First-principles data

a-Ga-Zn-O (cation ratio Ga:Zn = 2:1), O atom (bonded to 1 Ga and 2 Zn; 3.91 Å from the defect) at interstitial H (charge -1; as H on metal; nearest metals Zn at 1.6 Å, Zn at 1.7 Å, Zn at 2.4 Å, Zn at 2.8 Å and Ga at 3.5 Å) by r2SCAN (remark: such values missed their lab check; a learned potential made the glass; usually not the lowest form at this charge; includes a lasting rearrangement of the glass) → quadrupole coupling C_Q of ¹⁷O -3.62 MHz, field-gradient asymmetry η 0.73
zinc-blende GaAs (F-43m), Zr on Ga's site, charge +1, no free-carrier scattering, 1e20 defects/cm³ by HSE06 (partly with r2SCAN force constants) + T-matrix and Boltzmann transport (remark: the same calculation in r2SCAN missed its lab check on dopants that give free carriers; from a small supercell, whose images affect the defect strongly) → lattice thermal conductivity at 300 K (with only the defect's mass change) 44.0 W/(m K)
clean RuAl(110) slab, O atom (bonded to Mo, and to Al and 2 Ru of the surface) of intact adsorbed MoOCl4, coverage 1.00 per nm² by RPBE ΔSCF on r2SCAN+rVV10 geometries (remark: its lab check passed, but had no case like this; at best metastable, as a reacted form is lower) → core-level O 1s binding energy (from the Fermi level, calibrated to one measured line) 531.16 eV
hexagonal GaN, Ga interstitial (Ga$_{i}$), net spin 0 μB at charge +3 and 1 μB at charge +2 by HSE06 (remark: such energies were too low in their lab check) → vertical photoionization energy (electron release from charge +2) 2.01 eV, vertical emission energy if radiative (hole capture at charge +2) 1.20 eV
initially clean TiN(100) after adsorption of 1.4 Br atoms per nm², reaction Br(g) → Br(surface), 0.71 nm² cell by r2SCAN+rVV10 (remark: not checked against measurements) → mean reaction energy (from zero up to this coverage) -3.71 eV
cluster of 4 ruthenium atoms on the (101) face of α-cristobalite SiO$_{2}$ bearing 4.9 NH$_{2}$ groups per square nanometer, lowest form found, unreacted with the surface by rev-vdW-DF2 (remark: the same calculation in r2SCAN+rVV10 missed its lab check; may include a change of the surface itself; an atom lies within the surface; includes the cost of raising sunken adatoms to the surface; rests on an intact structure that is metastable against reacting with the surface; the surface is metastable, as it has a lower form; the flat form isn't level) → energy to detach one atom as an isolated adatom 2.83 eV
addition reaction MoO$_{2}$I$_{2}$ + HI → MoO(OH)I$_{3}$ in the gas phase by PBE0-D3(BJ)//ωB97X-D3(BJ) (remark: not checked against measurements; part of the path wasn't followed, so the barrier may be higher) → activation enthalpy at 298 K (from separated reactants, singlet path) 40.6 kJ/mol
regular Si-O bond near the interface of SiO2 on the polar faces of GaN, 1.3 Å into the amorphous SiO2 from interface 1, the Ga face, (0001), of GaN against SiO2, total charge 0, reaction: Si-O + HF → Si-F + H-O by r2SCAN (remark: one path at one site in one model; only H's modes are counted, with one too many at the saddle; not checked against measurements) → zero-point correction to the forward barrier (with hydrogen) -0.045 eV, zero-point correction to the forward barrier (with deuterium) -0.032 eV, zero-point correction to the reverse barrier (with hydrogen) -0.078 eV, zero-point correction to the reverse barrier (with deuterium) -0.055 eV, zero-point correction to the reaction energy (with hydrogen) 0.033 eV, zero-point correction to the reaction energy (with deuterium) 0.023 eV
the gas-phase dissociative ionization e⁻ + GaMeF2 → GaMeF + F⁺ + 2 e⁻ by CCSD(T)//ωB97X-D3(BJ) (remark: not checked against measurements) → thermochemical threshold energy at 0 K 22.91 eV
dissociative ionization of gaseous Nb(SH)$_{3}$ by electron impact to give Nb(SH)$_{2}$ + SH⁺ + 2 e⁻ by ωB97M-V//ωB97X-D3(BJ) (remark: not checked against measurements; the neutral has a lower form) → thermochemical threshold energy at 0 K 13.89 eV
reaction Ru(tmm)(CO)3* → Ru(CO)3* + tmm* on Ru/Si-terminated CsCl-type RuSi(110), tmm: trimethylenemethane by rev-vdW-DF2 (remark: the saddle is mainly another motion than the bond's breaking) → Ru-C distance in the transition state (breaking bond) 2.79 Å, magnitude of the transition state's imaginary frequency (rigid slab) 44 cm-1, net Bader charge on the adsorbate in the transition state -0.88 e, zero-point correction to the forward barrier -0.12 eV
SiH$_{3}$SiHSiH$_{3}$* → SiH$_{3}$SiH* + SiH$_{3}$* on Si-terminated TaSi$_{2}$(10-12) by rev-vdW-DF2 (remark: this method missed its lab check; an adsorbate has partly split; the saddle has no imaginary mode on a rigid slab; the saddle is mainly another motion than the bond's breaking; further bonds break past the saddle) → activation barrier from the adsorbed reactant 0.31 eV